Ti-V-Mo compound TiV₄Mo₃ (P4/mmm, tetragonal), neutral Ti(V) defect, 32-atom cell, μ_i = μ_i(pure element) by r2SCAN => formation energy E_f 0.19 eV
CoSBr (C2/m), sheet, 2 layers by HSE06 => ionization potential 6.72 eV